Simulation summary

hybrid DFT (HSE06) predicts that Mg$_2$Ni$_3$As (#166) has a theoretical E$_g$ of 0.00 eV. Experiment gives BaSiO3 (P212121) a refractive index of 1.67. rSCAN gives BaSiO$_3$ (#19) a threshold energy for strong absorption (10 per micrometer) of 6.529 eV, a reflectance (589 nm) of 7.054 %, a refractive index n (λ = 589 nm) of 1.723, an imaginary part of the refractive index at 589 nm of 0.000, a refractive index n (λ = 193 nm) of 2.151 and an imaginary part of the refractive index at 193 nm of 0.119. HISS predicts that SrCa$_3$Cu$_4$ (#156) has a density of states within about 0.2 eV of the Fermi energy of 0.420 states/eV per atom. hybrid DFT (HSE06) predicts that TiMoCo$_4$Ag$_2$ (#115) has a density of states within about 0.2 eV of the Fermi energy of 0.323 states/eV per atom. rVV10 gives C$_5$H$_{12}$Cl$_2$N$_2$Pd (#19) (at 1.5 GPa) (remark: doubtful) a conduction-band effective mass of 5.73 mₑ. optB86b-vdW gives C$_9$H$_4$Cl$_3$IO (#2) (at 1.5 GPa) a theoretical direct gap E$_g$,dir of 3.264 eV. HSE06+D3 gives VS$_2$H (#160) (+2% [1$\bar{1}$00] uniaxial strain) a theoretical direct gap E$_g$,dir of 2.902 eV, a hole eff. mass (directional harmonic avg.) of 1.258 mₑ, an E(ε) − E(0) of 3.260 meV per atom and an applied uniaxial stress (σ > 0 for tension) of 3.987 GPa. DFT (LDA) gives CuOCl (#33) a volume per atom of 16.0 Å3/atom. SevenNet-l3i5 (machine-learned potential) predicts that MgGa$_2$Te$_4$ (#97) (at 2 GPa) has a volume per atom of 28.3 Å3/atom. DFT (r2SCAN) gives RuCo3Ag (R3m) (at 4 GPa) a (V − V$_0$)/V$_0$ of -2.116 %. DFT (PBEsol) gives NiP$_2$ (#205) (same cell size and shape as PtP$_2$) a bulk modulus of 68 GPa. r2SCAN+D3(BJ) predicts that C16H24Br4CuN2 (C2) (on the lattice of C16H24Cl4CuN2) has a net magnetic moment μ of 0.02 μ_B/atom. DFT (PBEsol) predicts that Ba$_2$PdSe (#166) has an elastic stiffness constant C$_{33}$ of 55.32 GPa, an elastic stiffness constant C$_{44}$ of 25.15 GPa, a polycrystalline Poisson's ratio ν (Hill average) of 0.284, a polycrystalline longitudinal sound velocity of 3.288 km/s, a transverse wave speed c$_T$ in a polycrystalline solid of 1.807 km/s and a Debye temperature from elastic constants of 184.4 K. DFT (PBEsol) gives TaMoCo5Ni (P4/mmm) a volume per atom of 11.4 Å3/atom. DFT (r2SCAN) gives PtNi$_5$Al$_6$ (#65) a volume per atom of 12.2 Å3/atom. DFT (PBEsol) gives ScHf2NbO8 (I-4m2) a volume per atom of 12.8 Å3/atom.